According to DFT-HSE06, a Si dangling bond (backed by three Si, a model of the Pb1 centre) near the interface of Si4O5N2 layer on Si(001) (1.0 Å into the Si from interface 2, total charge 0, reaction: Si• + H2 → Si-H + H) (remark: one path at one site in one model; the released atom ends up bonded, not free; this method missed its lab check) has an EIS relative to neutral DB + H2(g) of 0.43 eV, a transition-state energy relative to the isolated neutral dangling bond and gas-phase H2 of 1.38 eV, an energy change from the isolated neutral dangling bond and gaseous H2 to the final state of 0.85 eV and a ΔE of reaction, isolated reactants to isolated products of 1.20 eV.